| Formula | Symmetry | Case | Method | Remark | Result |
|---|---|---|---|---|---|
| V5S4 | I4/m | (110) surface | DFT (r2SCAN) | on (110), next to V | barrier to splitting gaseous N2 in r2SCAN 2.48 eV; barrier to splitting adsorbed N2 in r2SCAN 3.13 eV; transition-state energy for splitting N2 in r2SCAN 2.480 eV; energy of N2's fragments side by side in r2SCAN 1.78 eV |
| cubic PbIr2S4 | No. 227 | - | DFT (r2SCAN) | - | net moment 0.0 μB/atom |